Simulation summary

When a neutral vacant H site (site 2 of 3) in MnC6N6H8O2 [No. 12] (46 atoms per supercell, pure elements as reference) is calculated with GAM (remark: doubtful: it includes the strain energy of another functional's geometry), the E_f is 1.87 eV.
When a neutral vacant C site in VTi2C [No. 194] (32 atoms per supercell, pure elements as reference) is calculated with r2SCAN+rVV10 (remark: doubtful: the cells may differ in a second way, such as a distortion that only some of them made, so their differences needn't come from the stated change), the E_f is 2.08 eV.
We ran DFT-LDA on a neutral Se antisite on the Te site (site 1 of 4) in Cd6SSeTe4 [No. 156] (36 atoms per supercell, pure elements as reference) (remark: doubtful: it includes the strain energy of another functional's geometry) and found that its E_f is -0.18 eV.
When a neutral O self-interstitial in ZrHf3O [No. 1] (30 atoms per supercell, pure elements as reference) is calculated with r²SCAN (remark: doubtful), the E_f is -5.61 eV.
We ran SCAN on a neutral Ti vacancy (site 2 of 3) in Ti3TaAl8 [Amm2] (36-atom cell, from the pure elements) (remark: doubtful: it includes the strain energy of another functional's geometry) and found that its E_f is 2.27 eV.
We ran PET-OMat-S (machine-learned potential) on a neutral vacant Mg site (site 1 of 3) in Ta3Mg5N8 [No. 166] (32 atoms per supercell, pure elements as reference) and found that its E_f is 3.21 eV.
We ran GGA-PBEsol on a neutral vacant Cu site (next to 1 Au, 6 Cu and 4 Ga) in Ga4Cu7Au3 [No. 2] (28 atoms per supercell, pure elements as reference) and found that its E_f is 0.29 eV.
When a neutral Al antisite on the Ir site in Al3RhIr2 [No. 123] (24 atoms per supercell, pure elements as reference) is calculated with MACE-MPA-0 (machine-learned potential), the E_f is 2.37 eV.
When a neutral Cd vacancy (next to 1 Se and 3 Te) in Cd3ZnSeTe3 [Pm] (32-atom cell, from the pure elements) is calculated with GGA-PBEsol, the E_f is 2.43 eV.
When a neutral Ga vacancy (site 6 of 7) in Ga7AlTe4Se4 [P3m1] (48-atom cell, from the pure elements) is calculated with DFT-LDA (remark: doubtful: it includes the strain energy of another functional's geometry), the E_f is 1.68 eV.
We ran GGA-PBEsol on a neutral P self-interstitial in Al5In2P5As2 [No. 160] (42 atoms per supercell, pure elements as reference) (remark: doubtful: it relaxed to a cell whose proportions differ from the given one's by over 8%) and found that its E_f is 2.42 eV.
When a neutral vacant Hf site in HfSc2N3 [No. 164] (24 atoms per supercell, pure elements as reference) is calculated with PET-OMAD-S (machine-learned potential), the E_f is 5.46 eV.
When a neutral Cu-on-Au antisite (next to 2 Cu and 6 Sn) in Au2CuSn3 [P312] (36-atom cell, from the pure elements) is calculated with r2SCAN+SOC (remark: doubtful: it includes the strain energy of another functional's geometry), the E_f is 0.37 eV.
We ran r2SCAN+D3(BJ)-ATM on a neutral Ba self-interstitial in Sn2BaCs2Te4 [No. 12] (27 atoms per supercell, pure elements as reference) and found that its E_f is -0.58 eV.
When a neutral vacant Cu site in Al3Cu2Sr [No. 63] (24 atoms per supercell, pure elements as reference) is calculated with r²SCAN, the E_f is 1.56 eV.
When a neutral vacant Zr site in a sheet of zirconium tritelluride (in the tellurium-rich limit, using a cell of 32 atoms) is calculated with DFT-LDA (remark: doubtful: it includes the strain energy of another functional's geometry), the E_f is 1.66 eV.
We ran r²SCAN on a neutral O interstitial in GaB2P3 [Cm] (24-atom cell, from the pure elements) and found that its E_f is -1.66 eV.
When a neutral vacant Mo site in Mo2FeCsO8 [No. 147] (36 atoms per supercell, pure elements as reference) is calculated with HSE (remark: not the ground state; doubtful: it includes the strain energy of another functional's geometry), the E_f is 11.49 eV.
We ran r²SCAN on a neutral vacant Sr site (site 4 of 4) in RhIrSr6 [No. 38] (24 atoms per supercell, pure elements as reference) and found that its E_f is 1.31 eV.
We ran GGA-PBEsol on a neutral Ag antisite on the Rh site in AgRh2Se4 [No. 141] (28 atoms per supercell, pure elements as reference) and found that its E_f is 1.74 eV.
We ran r2SCAN+SOC on a neutral Ga self-interstitial in GaZn3Cu4La2 [No. 115] (30 atoms per supercell, pure elements as reference) (remark: doubtful: it includes the strain energy of another functional's geometry) and found that its E_f is 0.40 eV.
We ran r²SCAN on a neutral H interstitial in Zr6B2CS3 [P-1] (36-atom cell, from the pure elements) and found that its E_f is 0.23 eV.
When a neutral Zr vacancy (site 1 of 3) in HfZr3WC5 [R3m] (30-atom cell, from the pure elements) is calculated with r²SCAN, the E_f is 9.34 eV.
We ran DFT-LDA on a neutral In antisite on the Al site in AlIn2P3 [No. 20] (24 atoms per supercell, pure elements as reference) (remark: doubtful: it includes the strain energy of another functional's geometry) and found that its E_f is 0.70 eV.